Simulation summary

| Crystal | Space group | Theory | Calculated band gap [eV] |
|---|---|---|---|
| Ba3Al2O6 | I4/mmm, no. 139 | TASK | 2.96 |